Simulation summary

Nb5SbO6 in I4/mmm by DFT (PBE) (remark: doubtful: it includes the strain energy of another functional's geometry) → energy of mixing from NbO and SbO in the Pm-3m structure 61.1 meV/atom